Formula	Symmetry	Functional	Result
LaI2F	P6_3/mmc	r2SCAN+rVV10	bulk modulus 27 GPa
Pb4InSb3O13	R3m	r2SCAN	electron density of states mass 0.31 m_e; effective density of conduction states at 300 K 4.4e+18 per cm³; distance to the next conduction band 1.32 eV; hole mass 5.8 m_e; hole density of states mass 14 m_e; effective density of valence states at 300 K 1.3e+21 per cm³